Calculated properties

- hexagonal CaWB$_4$ (space group P6/mmm, #191): DFT (r2SCAN) formation energy per atom -0.34 eV/atom
- SrSn4Se8 (space group R-3m): r²SCAN+rVV10 formation energy per atom -0.66 eV/atom
- Mn2P3 (space group C2/m): DFT (r2SCAN) formation energy per atom -0.42 eV/atom
- Ca2BiAs (space group P4/mmm): r²SCAN+rVV10 formation energy per atom -1.00 eV/atom
- orthorhombic CsRbMgPb (space group Ama2, #40): DFT (r2SCAN) formation energy per atom -0.23 eV/atom
- Heusler Ni$_2$ZrGa: DFT (r2SCAN) formation energy per atom -0.54 eV/atom
- monoclinic NiRh$_4$Zn (space group C2/m, #12): DFT (r2SCAN) formation energy per atom -0.07 eV/atom
- monoclinic Cs$_2$CdPH (space group P2$_1$/m, #11): r²SCAN+rVV10 formation energy per atom -0.38 eV/atom